Calculated properties

Calculations on Cu2SiSe3 [Imm2] with DFT-r2SCAN yield a lattice constant a of 3.888 Å, a lattice constant b of 11.55 Å, a lattice constant c of 5.535 Å, a density of 5.239 g/cm³, a mean distance to the nearest neighbour of 2.327 Å and a shortest distance from Si to its first shell of neighbours of 2.259 Å. In experiments on Cu2SiSe3 (β, monoclinic, Cc), the density is 5.15 g/cm³.

With r2SCAN+D3(BJ), we obtain for rhombohedral VSe$_2$ [R3m] (at 3 GPa) a lattice constant a of 3.295 Å, a lattice constant c of 18.20 Å, a density of 6.082 g/cm³, a mean distance to the nearest neighbour of 2.469 Å, a shortest distance from V to its first shell of neighbours of 2.467 Å and a longest distance from V to its first shell of neighbours of 2.473 Å.

Calculations on Nb2Ru3Al [Cmmm] with DFT-r2SCAN yield a lattice constant a of 4.366 Å, a lattice constant b of 13.20 Å, a lattice constant c of 3.113 Å, a density of 9.551 g/cm³ and a mean distance to the nearest neighbour of 2.662 Å.

With DFT-HSE06, we obtain for GaAl5SbAs5 [P3m1] (-4.5% biaxial strain in the (0001) plane) a lattice constant a of 3.881 Å, a lattice constant c of 20.52 Å, a density of 4.349 g/cm³, a mean distance to the nearest neighbour of 2.423 Å, a shortest distance from Ga to its first shell of neighbours of 2.412 Å and a longest distance from Ga to its first shell of neighbours of 2.452 Å.

With DFT-HSE06, we obtain for rhombohedral Ga$_4$AlP$_2$As$_3$ [R3m] a lattice constant a of 3.957 Å, a lattice constant c of 48.48 Å, a density of 4.492 g/cm³, a mean distance to the nearest neighbour of 2.404 Å, a shortest distance from P to its first shell of neighbours of 2.368 Å and a longest distance from P to its first shell of neighbours of 2.404 Å.

Calculations on triclinic MgGa$_2$Se$_3$Te [P1] with DFT-r2SCAN yield a lattice constant a of 5.836 Å, a lattice constant b of 5.946 Å, a lattice constant c of 6.823 Å, a density of 4.578 g/cm³, a mean distance to the nearest neighbour of 2.476 Å and a shortest distance from Se to its first shell of neighbours of 2.425 Å.

With DFT-HSE06, we obtain for CdGaSbSe [R3m] a lattice constant a of 4.335 Å, a lattice constant c of 21.35 Å, a density of 5.490 g/cm³, a mean distance to the nearest neighbour of 2.569 Å, a shortest distance from Sb to its first shell of neighbours of 2.645 Å and a longest distance from Sb to its first shell of neighbours of 2.797 Å.

Calculations on trigonal Al$_3$PSb$_2$ [P3m1] with DFT-PBEsol yield a lattice constant a of 4.187 Å, a lattice constant c of 10.29 Å, a density of 3.779 g/cm³, a mean distance to the nearest neighbour of 2.512 Å, a shortest distance from Sb to its first shell of neighbours of 2.608 Å and a longest distance from Sb to its first shell of neighbours of 2.657 Å.

With DFT-r2SCAN, we obtain for monoclinic In$_2$Al$_2$N$_3$P [Cm] a lattice constant a of 12.72 Å, a lattice constant b of 3.507 Å, a lattice constant c of 6.038 Å, a density of 4.901 g/cm³, a mean distance to the nearest neighbour of 2.019 Å and a β of the conventional cell of 116.2 °.

Calculations on tetragonal CoGa$_2$ [P4/mmm] with DFT-r2SCAN yield a lattice constant a of 4.086 Å, a lattice constant c of 2.625 Å, a density of 7.518 g/cm³, a mean distance to the nearest neighbour of 2.428 Å, a shortest distance from Co to its first shell of neighbours of 2.428 Å and a longest distance from Co to its first shell of neighbours of 2.625 Å.

With DFT-r2SCAN, we obtain for tetragonal KRbH$_2$F$_4$ [I422] (at 8 GPa) a lattice constant a of 5.452 Å, a lattice constant c of 6.537 Å, a density of 3.463 g/cm³, a mean distance to the nearest neighbour of 1.507 Å, a shortest distance from H to its first shell of neighbours of 1.126 Å and a longest distance from H to its first shell of neighbours of 1.126 Å.

With DFT-r2SCAN, we obtain for Sr2Au [Pnnm] a lattice constant a of 7.252 Å, a lattice constant b of 7.589 Å, a lattice constant c of 4.530 Å, a density of 4.958 g/cm³ and a mean distance to the nearest neighbour of 3.124 Å.